Simulation summary

Ga1 Ge1 O3 (P-31m, #162) by PBEsol (remark: doubtful) → orientationally averaged effective hole mass (harmonic average) 0.472 m_e
Ag4 S7 Te1 (P1, #1) by PBEsol (remark: doubtful) → orientationally averaged effective hole mass (harmonic average) 0.702 m_e
Mg2 S2 Se3 Zn3 (R3m, #160) by SOGGA → orientationally averaged effective hole mass (harmonic average) 0.398 m_e
MoW3S12 (P4) by rVV10 → orientationally averaged effective hole mass (harmonic average) 1.411 m_e, Voigt–Reuss–Hill shear modulus 15.68 GPa, VRH Young's modulus 41.04 GPa, largest normal-mode wavenumber at the simulation cell's Brillouin-zone center 529.6 cm⁻¹, Poisson's ratio (Hill) 0.309
Al6 As1 P5 (P3m1, #156) by BEEF-vdW → orientationally averaged effective hole mass (harmonic average) 0.402 m_e
Au1 Cl2 I1 K2 Rb2 (P2/m, #10) by WC (remark: doubtful) → orientationally averaged effective hole mass (harmonic average) 1.659 m_e
F8 Mg1 Zn3 (Immm, #71) by r2SCAN (remark: doubtful) → orientationally averaged effective hole mass (harmonic average) 2.401 m_e
Li2 O4 Pb1 Rb2 (C2/m, #12) by optB88-vdW → orientationally averaged effective hole mass (harmonic average) 2.400 m_e
K2 Na1 Nb1 Se4 (I-42m, #121) by LDA → orientationally averaged effective hole mass (harmonic average) 0.711 m_e, Voigt–Reuss–Hill shear modulus 5.22 GPa, VRH Young's modulus 14.54 GPa, C11 48.12 GPa, C12 10.20 GPa
Ca2 Mg1 Se3 (Immm, #71) by rev-vdW-DF2 → orientationally averaged effective hole mass (harmonic average) 0.388 m_e
Cd1 Mg3 O4 (Cmmm, #65) by PBEsol (remark: doubtful) → orientationally averaged effective hole mass (harmonic average) 1.355 m_e
Au2 Se3 Si1 (Cc, #9) by AM05 → orientationally averaged effective hole mass (harmonic average) 0.672 m_e
Ag2 Al2 S1 Se3 (C2, #5) by r2SCAN (remark: doubtful) → orientationally averaged effective hole mass (harmonic average) 0.588 m_e
Au2 I4 Rb1 Tl1 (I222, #23) by rev-vdW-DF2 → orientationally averaged effective hole mass (harmonic average) 2.146 m_e, Voigt–Reuss–Hill shear modulus 3.24 GPa, VRH Young's modulus 8.95 GPa, Poisson's ratio (Hill) 0.379, vL (polycrystal) 1.632 km s⁻¹, polycrystalline transverse sound velocity 0.720 km s⁻¹
As1 Br6 K1 Li2 (R-3, #148) by r2SCAN → orientationally averaged effective hole mass (harmonic average) 2.578 m_e
LiNb3O8 (C2/c) by LDA → orientationally averaged effective hole mass (harmonic average) 1.927 m_e
Mg2Cd2Hg2TeS5 (C2) by r2SCAN → orientationally averaged effective hole mass (harmonic average) 0.379 m_e, Voigt–Reuss–Hill shear modulus 16.15 GPa, VRH Young's modulus 44.09 GPa, largest normal-mode wavenumber at the simulation cell's Brillouin-zone center 337.7 cm⁻¹, E_mix (ref. MgCdHgS3 and MgCdHgTe3, both Imm2) 22.94 meV per atom, Poisson's ratio (Hill) 0.365
Ba1 Mg4 O5 (C2/m, #12) by PBEsol → orientationally averaged effective hole mass (harmonic average) 0.982 m_e, Voigt–Reuss–Hill shear modulus 68.94 GPa, VRH Young's modulus 167.4 GPa, Poisson's ratio (Hill) 0.214, vL (polycrystal) 6.636 km s⁻¹
K1 O1 Rb1 (F-43m, #216) by LDA (remark: doubtful) → orientationally averaged effective hole mass (harmonic average) 2.994 m_e
Cs1 F6 Fr1 Pb2 (Fm-3m, #225) by MS-PBEl → orientationally averaged effective hole mass (harmonic average) 0.372 m_e
Ca1 I1 N1 Sr1 (P6_3mc, #186) by r2SCAN (remark: doubtful) → orientationally averaged effective hole mass (harmonic average) 5.679 m_e
Ac1 Al1 Li2 S1 Se2 Te1 (P1, #1) by r2SCAN → orientationally averaged effective hole mass (harmonic average) 0.662 m_e, largest normal-mode wavenumber at the simulation cell's Brillouin-zone center 432.6 cm⁻¹, E_mix (ref. Li2AcAlSe3S and Li2AcAlTe3S, both Cm) 9.271 meV per atom
Al4 As4 Cd1 Te1 (R3m, #160) by PBEsol → orientationally averaged effective hole mass (harmonic average) 0.318 m_e, Voigt–Reuss–Hill shear modulus 31.13 GPa, VRH Young's modulus 80.44 GPa, C11 111.7 GPa, C12 41.05 GPa
Ge5 N8 Sn1 (R-3m, #166) by r2SCAN (remark: doubtful) → orientationally averaged effective hole mass (harmonic average) 0.817 m_e
Cd3Mg3S2Se4 (P-3m1) by PBEsol → orientationally averaged effective hole mass (harmonic average) 0.498 m_e, Voigt–Reuss–Hill shear modulus 39.65 GPa, VRH Young's modulus 100.4 GPa, C11 123.8 GPa, C12 43.92 GPa
Cu2 Mg1 Sn1 Te4 (I-4, #82) by TASK → orientationally averaged effective hole mass (harmonic average) 0.221 m_e
Cd2 S3 Se2 Zn3 (Imm2, #44) by r2SCAN+D3(BJ)-ATM → orientationally averaged effective hole mass (harmonic average) 0.381 m_e
Ca1 N2 Pb1 (I-42d, #122) by mTASK → orientationally averaged effective hole mass (harmonic average) 1.570 m_e
Ge1 Li1 P1 (P3m1, #156) by PBEsol → orientationally averaged effective hole mass (harmonic average) 0.502 m_e, Voigt–Reuss–Hill shear modulus 25.74 GPa, VRH Young's modulus 64.14 GPa, C11 122.5 GPa, C12 27.54 GPa
Cs1 In2 O4 Rb1 (I-4, #82) by LDA → orientationally averaged effective hole mass (harmonic average) 2.233 m_e, largest normal-mode wavenumber at the simulation cell's Brillouin-zone center 664.1 cm⁻¹
Br2 H1 K1 (R-3m, #166) by LDA → orientationally averaged effective hole mass (harmonic average) 1.479 m_e
Al1 Cu1 In4 Se8 (P-42m, #111) by MGGAC (remark: doubtful) → orientationally averaged effective hole mass (harmonic average) 2.024 m_e